HSE run on α-SnS (Pnma) finished: εs = 26; vs measured: static permittivity 32 (orthorhombic, distorted NaCl)